Formula  Case  Method  Remark  Result
CH3CH2I* dissociation to C2H5* and I* on Rh(111) with 1.9 preadsorbed methylcyclopentadienyl groups per nm²  1.57 nm² cell  harmonic transition-state theory on rev-vdW-DF2  this method missed its lab check on clean surfaces' barriers; any barrier to entering the layer is left out  log10 of the reaction probability per collision from the gas (300 °C, if the layer doesn't block it) 0.0
HCOOH* dissociation to CHOH* and O* on Ir(111) with 1.9 preadsorbed methylcyclopentadienyl groups per nm²  1.61 nm² cell  harmonic transition-state theory on RPBE//rev-vdW-DF2  any barrier to entering the layer is left out  log10 of the reaction probability per collision from the gas (300 °C, if the layer doesn't block it) -15.5
O2* → 2 O* on Cl-precovered Ru(0001) (5.9 Cl/nm²)  1.02 nm² cell  harmonic transition-state theory on RPBE//rev-vdW-DF2  any barrier to entering the layer is left out  log10 of the reaction probability per collision from the gas (300 °C, if the layer doesn't block it) 0.0
the reaction Ni(tmeda)Cl2* → NiCl2* + tmeda* on Al/Ni-terminated NiAl(110) precovered with 6.1 Cl per nm²  1.64 nm² cell, tmeda: tetramethylethylenediamine  harmonic transition-state theory on rev-vdW-DF2  this method missed its lab check on clean surfaces' barriers; the barrier may be too high, as the path starts above the reactants' lowest state; the search may have missed a lower arrangement of the layer; the path may rise further; any barrier to entering the layer is left out; only an estimate, as no saddle converged; may be too fast, as any rise to the separated fragments isn't counted  log10 of the reaction probability per collision from the gas (300 °C, if the layer doesn't block it) 0.0
reaction Mo(CH2CHCH2)Cp(CO)2* → MoCp(CO)2* + CH2CHCH2* on Mo(321) precovered with 6.6 CO per nm²  1.67 nm² cell  harmonic transition-state theory on RPBE//rev-vdW-DF2  the barrier may be far too high, as the path may not begin at the reactant's lowest pose; any barrier to entering the layer is left out; the saddle is mainly another motion than the bond's breaking; may be too fast, as any rise to the separated fragments isn't counted  log10 of the reaction probability per collision from the gas (300 °C, if the layer doesn't block it) -7.4
the reaction SiH3N(CH3)2* → SiH2N(CH3)2* + H* on Si-terminated CoSi2(111) precovered with 5.4 Co per nm²  1.12 nm² cell  harmonic transition-state theory on optB88-vdW//rev-vdW-DF2  the same calculation in rev-vdW-DF2 missed its lab check on clean surfaces' barriers; no saddle was found on the path; may be too fast, as any rise to the separated fragments isn't counted  log10 of the reaction probability per collision from the gas (300 °C) 0.0